Computed values

formula, symmetry, system, method, result
LuNiO3 (lutetium nickelate), "P21/c, no. 14", -, r2SCAN+U, density 9.10 g/cm³; energy above competing phases -5 meV/atom
calcium titanium niobium oxide Ca2TiNbO6, "P21/c, no. 14", -, r2SCAN meta-GGA, "lowest plasma frequency of any direction 3.11 eV; highest plasma frequency of any direction 3.33 eV; resistivity times mean free path 20.7 10⁻¹⁶ Ω m²; resistivity times mean free path, along the best axis 19.5 10⁻¹⁶ Ω m²; resistivity times mean free path, along the worst axis 22.0 10⁻¹⁶ Ω m²; root-mean-square Fermi velocity 4.19 10⁵ m/s"
Bi2SeS2, Pnma, -, "r2SCAN with the gap of HSE06, with independent particles", film's extinction coefficient k at 365 nm 2.28; film's refractive index n at 365 nm 4.30
CdZnAs4, P41, "temperature: 900, bands: hse06, doping: 19", "Boltzmann transport at a constant relaxation time (r2SCAN's bands fitted to HSE06's, with spin-orbit coupling)", Seebeck coefficient with 10¹⁹ electrons per cm³ at 900 K from the bands alone -470 μV/K; conductivity mass with 10¹⁹ electrons per cm³ at 900 K 0.61 mₑ; complexity factor with 10¹⁹ electrons per cm³ at 900 K 3.1; peak power factor with electrons at 900 K for 10 fs 48.2 μW/(cm K²); peak power factor with electrons at 900 K for 10 fs along the best axis 64.1 μW/(cm K²); ratio of the best axis's peak power factor with electrons at 900 K to the worst axis's at that doping 3.8